First-principles data

Formula, Space group, Method, Result
MgPd5Ga, P4/mmm, r²SCAN, states at the Fermi level per eV per atom of its element (Pd 4d) 0.35; states at the Fermi level per eV per atom of its element (Ga 4s) 0.073; states at the Fermi level per eV per atom of its element (Ga 4p) 0.46
ZnCeGeO, "P4/nmm, tetragonal", r²SCAN, states at the Fermi level per eV per atom of its element (Ce 5d) 0.027; states at the Fermi level per eV per atom of its element (Ce 4f) 1.08; states at the Fermi level per eV per atom of its element (Zn 3d) 0.003; states at the Fermi level per eV per atom of its element (Ge 4s) 0.015; states at the Fermi level per eV per atom of its element (Ge 4p) 0.089; states at the Fermi level per eV per atom of its element (O 2p) 0.023